When H adatom on Mo(110) precovered with 12.5 CO per nm² (periodic surface cell of 1.12 square nanometres) is calculated with r2SCAN+rVV10//rev-vdW-DF2 (remark: the same calculation in rev-vdW-DF2 missed its lab check on clean surfaces), the ΔEf (vs. H2(g)) is -0.24 eV and the change in adsorption energy relative to the clean surface (positive = weaker binding) is 0.57 eV.

When the aqueous reaction between Si(OH)3(OB(OH)2) and H2O2 yielding B(OH)2(OOH) plus Si(OH)4 (1 M in pure H2O, no dissociation, no explicit solvent waters) is calculated with ωB97M-V/SMD//B3LYP-D4 (remark: checked against only a few measurements), the reaction free energy at 25 °C is 6.3 kJ mol⁻¹ and the electronic reaction energy is 10.9 kJ mol⁻¹.

We ran rev-vdW-DF2//r2SCAN+rVV10 on the reaction MoO2Br2 → MoO2Br* + Br* on bare cobalt(0001) (0.84 nm² periodic slab model) (remark: not checked against measurements) and found that its annealed-surface reaction energy, separated reactants to adsorbed products is -2.87 eV.

We ran r2SCAN+rVV10 on Ru_6 on the (101) surface of α-cristobalite SiO2 bearing 4.9 F atoms per nm² (remark: this method missed its lab check; reactions weren't searched for, so a lower one may exist) and found that its energy of the surface-bond-breaking configuration relative to the lowest-energy intact configuration is -0.83 eV.

When cobalt-doped tetragonal HfO2 (space group P42/nmc) with Co on 9.38% of its cation sites and compensating vacancies on 4.69% of its O sites (0 GPa, Hf29Co3O61 quasirandom supercell, single configuration) is calculated with DFT-PBEsol (remark: the same calculation in r2SCAN+rVV10 missed its lab check; the tetragonal cell is distorted, and is tetragonal only on average; the gap is narrow, which makes responses unsure), the mean static relative permittivity at constant strain is 25.4, the smallest principal component of the clamped static dielectric tensor is 22.5, the intermediate principal value of the clamped static dielectric tensor is 25.8 and the highest principal static k value at fixed strain is 28.0.

We ran DFT (r2SCAN) on the recoil ejection of F from the surface of (2×1)-reconstructed Si(100) surface with one Cl per dimer atom, of which 6.8 per nm² are then replaced with F (1.18 nm² slab at 0 K, outermost F launched along the outward normal, 1 bond to substrate Si) and found that its fluorine–silicon bond length to the surface before the kick is 1.61 Å and its pre-recoil Bader charge QB of the F that receives the kick is -0.85 e.

When rutile TiO2 with 2 Al for Ti and 1 O vacancy in 8 formula units (lowest arrangement found, (001) film at +1% biaxial strain, space group Cm) is calculated with r2SCAN+rVV10 (remark: not checked against measurements), the Ti-site ECoN is 5.3, the Δr_max(Ti) from the ideal site is 0.45 Å and the Δr_max(O) from the ideal site is 0.28 Å.

We ran LAK ΔSCF on r2SCAN geometries on an O atom (neighbours Ga at 1.91 Å (which has 5 O), Zn at 2.01 Å (4 O), In at 2.17 Å (5 O), In at 2.21 Å (5 O); 2.6 Å from the defect) at an O vacancy (charge +2; the missing O was bonded to 2 In, 1 Ga and 1 Zn; nearest metals In at 2.3 Å, Zn at 2.4 Å, In at 2.5 Å, Ga at 2.8 Å and Zn at 3.3 Å) in amorphous InGaZnO4 (remark: not checked against measurements; a learned potential made the glass; without the cell's charged background, about 0.2 eV higher per unit of positive charge) and found that its O 1s binding energy relative to the average for oxygen in the defect-free film is 1.14 eV.

When AlMe2Cl adsorbed on β-Si3N4(0001) with 6.0 OH and 6.0 NH per nm² (0.67 intact molecules per nm²) is calculated with r2SCAN+rVV10 (remark: the surface is metastable, as it has a lower form; a bond of the surface opens), the shortest bond from adsorbate Al to surface O is 1.82 Å, the closest H···Cl hydrogen-bonding contact, surface O-H as donor is 2.27 Å, the largest adsorption-induced change in Al-Cl bond length is 0.160 Å and the largest adsorption-induced change in Al-C bond length is 0.019 Å.

We ran transition-state theory on rev-vdW-DF2//r2SCAN+rVV10 on the etch step *RuO2 + *F → RuO2F(g) (the Ru is an adatom, and takes F from the terrace) on Ru(0001) with 1.0 F/nm² on the terrace (in-plane supercell area: 1.01 nm2) (remark: not checked against measurements; a higher saddle may lie on the way; a structure isn't fully relaxed; its electronic state is in doubt; the products lie above the transition state) and found that its decimal logarithm of the rate constant for surmounting the barrier (s⁻¹) at T = 25 °C is 5.0, its decimal logarithm of the rate constant for surmounting the barrier (s⁻¹) at T = 250 °C is 8.2 and its decimal logarithm of the rate constant for surmounting the barrier (s⁻¹) at T = 600 °C is 9.9.

When the initial uptake of tetrakis(dimethylamido)molybdenum with no inhibitor on bare Mo(110) versus hydroxylated monoclinic ZrO2(-111), with 4.5 bridging OH per nm² (precursor at 10 Pa) is calculated with transition-state theory on r2SCAN+rVV10 (no better than guessing on published processes) (remark: this method missed its lab check on sticking probabilities; first steps on ideal surfaces, not a film's selectivity; this approach missed its lab check on selectivity; uptake on Mo(110) may be too high), the log10 of the uptake selectivity for Mo(110) over ZrO2 (ratio of rates) at 150 °C is 0.0, the log10 of the uptake selectivity for Mo(110) over ZrO2 (ratio of rates) at 250 °C is 1.1 and the log10 of the uptake selectivity for Mo(110) over ZrO2 (ratio of rates) at 350 °C is 2.5.

We ran r2SCAN-D4//PBE0-D3(BJ) on gaseous Co(EtCp)2 (remark: a ground state's spin is unsure) and found that its energy of the quartet relative to the doublet is 62.9 kJ/mol.

When HI* dissociation to H* and I* on the Ni/Si-terminated NiSi(111) surface is calculated with rev-vdW-DF2 (remark: not checked against measurements), the ΔEr (each adsorbed species calculated separately) is -1.89 eV.

We ran LAK on Pt2Al [Pnma] (r2SCAN structure, axes b < a < c) and found that its product of bulk resistivity and electron mean free path for current along a, with constant mean free path is 23.7 ×10⁻¹⁶ Ω m², its b-axis ρ₀λ figure of merit in the constant-mean-free-path approximation is 14.6 ×10⁻¹⁶ Ω m², its ρ₀λ product along c (constant mean free path approximation) is 12.3 ×10⁻¹⁶ Ω m² and its resistivity scaling figure of merit ρλ (constant-λ approximation, from orientation-averaged σ) is 15.7 ×10⁻¹⁶ Ω m².

When the B_Si defect 0.6 Å beneath the Ni-terminated (100) surface of δ-Ni2Si (indexed with b < a < c) is calculated with rev-vdW-DF2 (remark: this method missed its lab check on pure metals), the E_segr from a like site at 3.5 Å depth to this site (negative if exothermic) is 0.29 eV.

We ran DD-PBE0 on the V_O+H complex in a-GaZnO with Ga:Zn = 1:1 (Fermi level at the CB minimum, reservoirs ½O2 and ½H2) (remark: a learned potential made the glass; not checked against measurements; some of its traps are shallow in r2SCAN, and may ionise in a larger cell) and found that its formation energy spread (1σ) over sites at charge -1 is 0.43 eV.

When a 5-atom W cluster on bare monoclinic HfO2(-111) (unreacted with the surface) is calculated with r2SCAN+rVV10 (remark: this method missed its lab check; rests on an intact structure that is metastable against reacting with the surface), the energy of the heaped or upright form less the flat-lying form is -1.13 eV.

When dissociative ionization of gas-phase SiCl3I by electron impact to give SiCl3⁺ + I + 2e⁻ is calculated with PBE0-D3(BJ)//ωB97X-D3(BJ) (remark: not checked against measurements), the thermodynamic threshold (T = 0 K) is 11.00 eV.

We ran r2SCAN+rVV10 on rescaled rev-vdW-DF2 geometries on W in place of one Rh atom 3.7 Å below the Rh(100) surface (remark: the same calculation in rev-vdW-DF2 missed its lab check on pure metals) and found that its E_f(W_Rh) with respect to solid W and Rh is -0.83 eV.

We ran RPBE on a single Ir atom adsorbed at an A-type, square-microfaceted step of Cu(111) (remark: the same calculation in r2SCAN+rVV10 missed its lab check on barriers; the adatom is metastable, as it's lower once it enters or rearranges the surface) and found that its diffusion barrier for hops on the terrace above the step is 0.145 eV, its Ea for hopping along the step foot is 0.581 eV, its descent saddle-point energy for the hop mechanism, relative to the upper-edge adsorption site is 1.174 eV, its step-edge (Ehrlich–Schwoebel) barrier for interlayer hopping, descent saddle minus terrace saddle is 0.836 eV, its step-descent barrier by exchange, from the upper step edge is 0.032 eV and its ES barrier for descent by exchange, E_saddle(step) − E_saddle(terrace) is -0.305 eV.

When a lone Ru ad-atom directly on TiN(100), with no layer in between is calculated with RPBE (remark: the same calculation in r2SCAN+rVV10 missed its lab check on barriers; the program warned about an electronic state), the adatom migration barrier for hopping in the most favourable direction is 0.391 eV.

We ran rev-vdW-DF2 on the splitting of CH3NCH2* into CH3N* and CH2* on the Al3Ta(110) surface with aluminum as the outermost layer and found that its C-N bond length in the transition state (breaking bond) is 2.25 Å, its magnitude of the imaginary frequency at the transition state in the rigid-slab approximation is 273 cm-1, its q_ads(TS), net Bader charge is -1.89 e and its zero-point energy correction to the forward activation energy is -0.11 eV.

We ran rev-vdW-DF2 on the reaction Rh(C2H5)(CO)2* → Rh(C2H4)(CO)2* + H* on Al/Rh-terminated RhAl(110) (remark: this method puts whole depositions too far uphill) and found that its ΔEr (each adsorbed species calculated separately) is -0.58 eV.

When the aqueous-phase silicon–carbon bond oxidation of SiF3-CH3 (a model cluster for a low-dielectric-constant organosilicate) with H2O2 as the oxidant (1 M etchant, +3 explicit H2O, multi-step oxidation) is calculated with ωB97M-V/C-PCM//B3LYP-D4 (remark: this method missed its lab check; the change with temperature is unreliable; probably too high, as this functional overestimates saddles with a long O-O bond), the log₁₀(k_TST/s⁻¹) per bond (80 °C, [etchant] = 1 M) is -9.6.